H interstitial in amorphous SnO₂ (156-atom sample no. 5) was studied in r²SCAN (remark: a learned potential made the glass; the activation energy is too high, to judge by measurements on In-Ga-Zn oxides), where its Em (long-range, from the deepest site), q = +1 equals 1.09 eV.
Within HISS, H_i defect in amorphous In-Ga-Mg oxide, cation ratio In:Ga:Mg = 1:1:1 (154-atom sample no. 2) (remark: a learned potential made the glass; the activation energy is too high, to judge by measurements on In-Ga-Zn oxides) is found to have an Em (long-range, from the deepest site), q = +1 of 1.19 eV.
Within HSE06, H_i defect in amorphous In-Si-Zn oxide, cation ratio In:Si:Zn = 3:1:2 (145-atom sample no. 6) (remark: a learned potential made the glass; the activation energy is too high, to judge by measurements on In-Ga-Zn oxides) is found to have an Em (long-range, from the deepest site), q = +1 of 1.15 eV.
interstitial H in amorphous In2O3 (in cells of 150 atoms) (150-atom sample no. 3) was studied in HISS (remark: a learned potential made the glass; the activation energy is too high, to judge by measurements on In-Ga-Zn oxides), where its Em (long-range, from the deepest site), q = +1 equals 1.38 eV.